crystal	symmetry	method	electron effective mass [m_e]
orthorhombic InAl$_{4}$P$_{4}$N	Imm2, no. 44	DFT (PBEsol)	0.32